Simulation summary

r²SCAN predicts that Ga4Bi3As [No. 160] has a density of 6.865 g/cm³, a mean distance to the nearest neighbour of 2.635 Å, a lattice constant a of 4.376 Å, a lattice constant c of 42.92 Å and a mean distance from the Bi site to its 4 nearest neighbours of 2.717 Å. HSE predicts that Ca2Ga3Zn [No. 8] has a formation energy of -0.49 eV per atom. HSE predicts that Cu2Ga2SeSTe2 [C2] has a calculated smallest direct gap of 1.315 eV. HSE predicts that Y4Au3Li [No. 123] (biaxially strained by +1.2% in the (001) plane) has a lowest optical phonon at the zone centre (negative if imaginary) of 37.59 cm⁻¹.